[BEEF-vdW] AlPdCaSi2 (I-4m2): ΔH_f = -0.57 eV per atom
[BLYP] IrLaNaSr2 (P4/mmm): ΔH_f = -0.38 eV per atom
[GGA-PBEsol] SnZnSe3 (R-3): ΔH_f = -0.38 eV per atom
[PET-OMat-S (machine-learned potential)] ordered Ge1.5Sn1.5C (Cm): ΔH_f = 0.56 eV per atom
[AM05] NbZrAs (P4/nmm) (remark: doubtful: it includes the strain energy of another functional's geometry): ΔH_f = -0.87 eV per atom
[MACE-MPA-0 (machine-learned potential)] Fe6BGe2 (P-62m): ΔH_f = -0.15 eV per atom
[r²SCAN] Be2Cd2S3Se (Pmm2): ΔH_f = -0.89 eV per atom
[HSE] RuAuZn2 (P4/mmm): ΔH_f = -0.19 eV per atom